First-principles data

Task: estimate the HSE06-D3(BJ)//r2SCAN+rVV10 result for the reaction C4H10O3P* + H* → BuPO3H2 at a full inhibitor layer of butylphosphonic acid (bound by BuPO3H2 + OH* → PC4H10O3* + H2O; 3.4 per nm²) on amorphous SiO2 with 4.1 OH per 100 Å² of surface (1.45 nm² supercell) (remark: r2SCAN+rVV10 missed its lab check on layers' densities and losses; one patch of a glass that a learned potential made; the slab has a lower form).
Answer: activation barrier 2.26 eV